According to HISS, near-interfacial oxygen vacancy in the SiO$_2$/Si(111) system (layer: amorphous SiO$_2$, distance from interface 1: 4.5 Å, bonded atoms: 2 Si) (remark: one site in one model; one charge is only metastable; the same calculation in HSE06 missed its lab check) has a +2/+1 trap level above the silicon valence band edge of -0.45 eV, a +2/0 trap level above the silicon valence band edge of -1.04 eV and a +1/0 trap level above the silicon valence band edge of -1.63 eV.
According to TASK, an O vacancy near the interface of HfO2/SiO2 on Si(001) (model 2) (1.1 Å into the amorphous HfO2 from interface 3, the second interface of SiO2 with HfO2, at a site bonded to 2 Hf + 1 Si) (remark: one site in one model; one charge is only metastable; the same calculation in HSE06 missed its lab check) has a +1/0 trap level above the silicon valence band edge of -0.79 eV.
At the hybrid DFT (HSE06) level, a near-interface P–H complex (P on the Si site) in Si$_4$O$_5$N$_2$/Si(001) (distance from interface 1 into the Si: 3.5 Å) (remark: one site in one model; its depth differs with its charge; this method missed its lab check) shows a +2/0 trap level above the silicon valence band edge of 0.34 eV.